Crystal, Space group, System, Functional, Remark, Result
SnGePb₄, P-3m1, -, r2SCAN, -, volumetric mass density 7.568 g cm⁻³; nearest-neighbor distance averaged over all atoms 2.859 angstrom; a 4.675 angstrom; lattice parameter c 23.65 angstrom; mean Pb-site bond distance (CN = 4) 2.943 angstrom
CaFeRhP₂, F222, F222 ordered phase, r²SCAN-L, doubtful: it includes the strain energy of another functional's geometry, ΔHf -0.9 eV atom⁻¹